r2SCAN+U (on a learned potential's structures, which DFT didn't relax again where its forces were small, with any size correction from that potential's own relaxations) gives ScTiO3 in R-3 (remark: here with no correction for the supercell's size) an O vacancy migration barrier along the lowest-energy path of 0.94 eV.
r2SCAN+U (on a learned potential's structures, which DFT didn't relax again where its forces were small, with any size correction from that potential's own relaxations) predicts that hematite (Fe2O3) (ion: O, by: vacancy, directions: 1) has an O vacancy migration barrier along the lowest-energy path of 1.29 eV.
r2SCAN (on a learned potential's structures, which DFT didn't relax again where its forces were small, with any size correction from that potential's own relaxations) predicts that K2NaSbO4 in P2/c (ion: O, by: vacancy, directions: 1) has an O vacancy migration barrier along the lowest-energy path of 0.45 eV.
r2SCAN+U (on a learned potential's structures, which DFT didn't relax again where its forces were small, with any size correction from that potential's own relaxations) predicts that Cu17Mg7O24 in Pmm2 has an O vacancy migration barrier along the lowest-energy path of 1.72 eV.
r2SCAN+U (on a learned potential's structures, which DFT didn't relax again where its forces were small, with any size correction from that potential's own relaxations) gives tetragonal Mg2TiO4 (ion: O, by: vacancy, directions: 1) (remark: here with no correction for the supercell's size) an O vacancy migration barrier along the lowest-energy path of 0.76 eV.